Simulation summary

Sn(NH2)Cl3 + NH3 → Sn(NH2)2Cl2 + HCl (gas-phase protonolysis) by ωB97X-D3(BJ) => distance between the Sn and Cl atoms of the reacting bond in the first reactant 2.30 Å, Mayer bond order in reactant 1 of the Sn–Cl bond involved in the reaction 1.00, Hirshfeld atomic charge on tin in reactant 1 0.60 e, r(H-N) for the reacting bond of reactant 2 1.01 Å, Mayer bond order of the reacting H-N bond in the second reactant 1.00